PBEsol run on BaMnP (P4/nmm) finished: lowest zone-center optical phonon frequency (negative if imaginary) = 64.45 cm⁻¹
MACE-MPA-0 (machine-learned potential) run on Cd5S4Se (R-3m) finished: lowest zone-center optical phonon frequency (negative if imaginary) = 40.38 cm⁻¹
PBEsol run on TaMoAs2 (P-3m1) finished: lowest zone-center optical phonon frequency (negative if imaginary) = 153.8 cm⁻¹
PET-OMat-S (machine-learned potential) run on Sc3ZrPd2 (P4/mmm) finished: lowest zone-center optical phonon frequency (negative if imaginary) = 79.59 cm⁻¹
PBEsol run on ordered NaIn0.5Ga0.5Se2 (I-4) finished: lowest zone-center optical phonon frequency (negative if imaginary) = 47.85 cm⁻¹
PBEsol run on Mg3Y3RhPd2 (P-62m) finished: lowest zone-center optical phonon frequency (negative if imaginary) = 88.96 cm⁻¹
PBEsol run on La3Rh2NiSn3 (P-62m) finished: lowest zone-center optical phonon frequency (negative if imaginary) = 84.42 cm⁻¹
SevenNet-l3i5 (machine-learned potential) run on Hf3Mn2Fe (P4/mmm) finished: lowest zone-center optical phonon frequency (negative if imaginary) = 52.60 cm⁻¹
PBEsol run on Ni7Al3 (C2/m) finished: lowest zone-center optical phonon frequency (negative if imaginary) = 109.3 cm⁻¹
r2SCAN run on MnCo5Zn2 (I4/mmm) finished: lowest zone-center optical phonon frequency (negative if imaginary) = 129.2 cm⁻¹
MEAM (force field) run on V8Pt (I4/mmm) finished: lowest zone-center optical phonon frequency (negative if imaginary) = 95.99 cm⁻¹
PET-OMat-S (machine-learned potential) run on Au8Ag3Ga2 (Cmmm) finished: lowest zone-center optical phonon frequency (negative if imaginary) = 36.59 cm⁻¹